Calculations on P42/nmc tetragonal ZrO$_{2}$, Sr on 3.12% of cation sites, compensating O vacancies on 1.56% of O sites (polar-phase (111) in-plane lattice, ε$_{∥}$ = +3%, this phase in its lowest-energy epitaxial orientation, single quasirandom Zr$_{31}$SrO$_{63}$ supercell) with r2SCAN+rVV10 (remark: the tetragonal cell is distorted, and is tetragonal only on average) yield an effective coordination number of Sr of 6.6, an average length of bonds to Sr of 2.486 Å, an effective coordination number of Zr of 6.4, an average length of bonds to Zr of 2.145 Å, an effective coordination number of O of 3.3 and an average length of bonds to O of 2.149 Å.
Calculations on Sr:HfO$_{2}$ in the non-polar Pbcn phase, with Sr on 3.12% of cation sites and compensating V_O on 1.56% of O sites (polar-phase (001) in-plane lattice, ε$_{∥}$ = -1%, this phase in its lowest-energy epitaxial orientation, single quasirandom Hf$_{31}$SrO$_{63}$ supercell) with r2SCAN+rVV10 yield an effective coordination number of Sr of 6.0, an average length of bonds to Sr of 2.452 Å, an effective coordination number of Hf of 5.8, an average length of bonds to Hf of 2.081 Å, an effective coordination number of O of 2.9 and an average length of bonds to O of 2.083 Å.